First-principles data

Within r2SCAN+rVV10, BaAu2SnSeS3 (space group P1) is found to have a slope of E<sub>g</sub> versus pressure of -137 meV/GPa, a calculated dE_g/d ln V of 4.50 eV, a calculated derivative of the smallest direct gap with respect to ln V of 4.48 eV and a modulus of hydrostatic compression of 33.0 GPa. Within DFT (r2SCAN), BaZrB<sub>2</sub>O<sub>6</sub> (space group R-3c, no. 167) is found to have a slope of E<sub>g</sub> versus pressure of 6.3 meV/GPa, a calculated dE_g/d ln V of -0.55 eV, a calculated derivative of the smallest direct gap with respect to ln V of -0.55 eV and a modulus of hydrostatic compression of 86.3 GPa. Within r2SCAN+rVV10, HgNO<sub>3</sub>I (space group Pnma, no. 62) is found to have a slope of E<sub>g</sub> versus pressure of -170 meV/GPa, a calculated dE_g/d ln V of 2.56 eV and a modulus of hydrostatic compression of 15.0 GPa. Measurements on CdF2 (Fm-3m) find a bulk modulus of 106 GPa. cubic CdF<sub>2</sub> was studied in DFT (r2SCAN), where its slope of E<sub>g</sub> versus pressure equals 32.7 meV/GPa, its calculated dE_g/d ln V equals -3.70 eV, its calculated derivative of the smallest direct gap with respect to ln V equals -2.37 eV and its modulus of hydrostatic compression equals 113 GPa. Within r2SCAN+rVV10, ErW(CN)<sub>8</sub>·4H<sub>2</sub>O (space group P4/nmm, no. 129) (remark: 4f levels left out) is found to have a slope of E<sub>g</sub> versus pressure of -29.0 meV/GPa, a calculated dE_g/d ln V of 1.10 eV, a calculated derivative of the smallest direct gap with respect to ln V of 1.08 eV and a modulus of hydrostatic compression of 37.9 GPa. In the lab, SnS2 (berndtite, P-3m1) shows a bulk modulus of 29 GPa (single crystal, isothermal, linear P-V fit to 5 GPa, static compression). Within r2SCAN+rVV10, SnS<sub>2</sub> (space group R-3m, no. 166) is found to have a slope of E<sub>g</sub> versus pressure of -165 meV/GPa, a calculated dE_g/d ln V of 4.12 eV, a calculated derivative of the smallest direct gap with respect to ln V of 3.89 eV and a modulus of hydrostatic compression of 25.0 GPa. Pr3Si2S8I (space group C2/c) was studied in DFT (r2SCAN) (remark: 4f levels left out), where its slope of E<sub>g</sub> versus pressure equals -7.5 meV/GPa, its calculated dE_g/d ln V equals 0.38 eV and its modulus of hydrostatic compression equals 51.0 GPa. Within r2SCAN+U, Ti<sub>2</sub>Ba<sub>2</sub>F<sub>11</sub> (space group P3<sub>2</sub>21, no. 154) is found to have a slope of E<sub>g</sub> versus pressure of -7.9 meV/GPa, a calculated dE_g/d ln V of 0.38 eV, a calculated derivative of the smallest direct gap with respect to ln V of 0.38 eV, a d ln μ/d ln V of the magnetic moment μ of 0.06 and a modulus of hydrostatic compression of 47.5 GPa. Within DFT (r2SCAN), TmNaS<sub>2</sub> (space group R-3m, no. 166) (remark: 4f levels left out) is found to have a slope of E<sub>g</sub> versus pressure of -45.9 meV/GPa, a calculated dE_g/d ln V of 2.33 eV, a calculated derivative of the smallest direct gap with respect to ln V of 1.60 eV and a modulus of hydrostatic compression of 50.8 GPa. Fe<sub>4</sub>BaSb<sub>2</sub>O<sub>12</sub> (space group I4/m, no. 87) was studied in r2SCAN+U, where its slope of E<sub>g</sub> versus pressure equals -5.6 meV/GPa, its calculated dE_g/d ln V equals 0.77 eV, its calculated derivative of the smallest direct gap with respect to ln V equals 0.77 eV, its d ln μ/d ln V of the magnetic moment μ equals 0.08 and its modulus of hydrostatic compression equals 136 GPa. Within r2SCAN+rVV10, In<sub>2</sub>SiTe (space group I-42d, no. 122) is found to have a slope of E<sub>g</sub> versus pressure of 107 meV/GPa, a calculated dE_g/d ln V of -5.18 eV, a calculated derivative of the smallest direct gap with respect to ln V of -5.18 eV and a modulus of hydrostatic compression of 48.4 GPa. Within r2SCAN+rVV10, CeLi<sub>2</sub>Rb<sub>2</sub>Se<sub>4</sub> (space group C2/m, no. 12) is found to have a slope of E<sub>g</sub> versus pressure of 47.2 meV/GPa, a calculated dE_g/d ln V of -1.45 eV, a calculated derivative of the smallest direct gap with respect to ln V of -1.46 eV and a modulus of hydrostatic compression of 30.8 GPa. Rb2(H3PO4)(SeO4) (space group Pc) was studied in DFT (r2SCAN), where its slope of E<sub>g</sub> versus pressure equals 90.8 meV/GPa, its calculated dE_g/d ln V equals -2.06 eV, its calculated derivative of the smallest direct gap with respect to ln V equals -2.23 eV and its modulus of hydrostatic compression equals 22.7 GPa. Within r2SCAN+U, Ni<sub>4</sub>MgO<sub>8</sub> (space group R-3m, no. 166) is found to have a slope of E<sub>g</sub> versus pressure of -11.9 meV/GPa, a calculated dE_g/d ln V of 1.26 eV, a calculated derivative of the smallest direct gap with respect to ln V of 1.28 eV, a d ln μ/d ln V of the magnetic moment μ of -0.10 and a modulus of hydrostatic compression of 106 GPa. ZnCdSeS (space group P3m1, no. 156) was studied in DFT (r2SCAN), where its slope of E<sub>g</sub> versus pressure equals 50.9 meV/GPa, its calculated dE_g/d ln V equals -3.15 eV, its calculated derivative of the smallest direct gap with respect to ln V equals -3.15 eV and its modulus of hydrostatic compression equals 61.9 GPa. Within DFT (r2SCAN), Th2(BO4)(PO4) (space group P21/c) is found to have a slope of E<sub>g</sub> versus pressure of 30.8 meV/GPa, a calculated dE_g/d ln V of -4.36 eV, a calculated derivative of the smallest direct gap with respect to ln V of -4.45 eV and a modulus of hydrostatic compression of 142 GPa.